Computed values

Calculations on Sc3AgO [Imma] (temperature: 300) with Boltzmann equation in r2SCAN yield a mean width of the phonons, as a share of their frequency, in r2SCAN at 300 K of 1.1 % and a share of the lattice thermal conductivity that is tunnelling between modes in r2SCAN at 300 K of 3.22 %.

Calculations on Mg₅O₆V [No. 12] with Boltzmann equation in r2SCAN yield a mean width of the phonons, as a share of their frequency, in r2SCAN at 300 K of 0.7 %.

Calculations on BiInS₂ [No. 166] (temperature: 300) with Boltzmann equation in r2SCAN yield a mean width of the phonons, as a share of their frequency, in r2SCAN at 300 K of 15.5 %.

With Boltzmann equation in r2SCAN, we obtain for Cu2HgSnTe3Se [Cm] a mean width of the phonons, as a share of their frequency, in r2SCAN at 300 K of 3.2 %.

With Boltzmann equation in r2SCAN, we obtain for Li3CuF6 [R-3] a mean width of the phonons, as a share of their frequency, in r2SCAN at 300 K of 10.4 %.

With Boltzmann equation in r2SCAN, we obtain for AlF₅Tl₂ [No. 123] a mean width of the phonons, as a share of their frequency, in r2SCAN at 300 K of 20.5 %.

Calculations on CsS₃ [No. 2] with Boltzmann equation in r2SCAN yield a mean width of the phonons, as a share of their frequency, in r2SCAN at 300 K of 8.5 %.

With Boltzmann equation in r2SCAN, we obtain for CaGaP [No. 63] (temperature: 300) a mean width of the phonons, as a share of their frequency, in r2SCAN at 300 K of 1.2 % and a share of the lattice thermal conductivity that is tunnelling between modes at 300 K by the Boltzmann equation in r2SCAN of 1.69 %.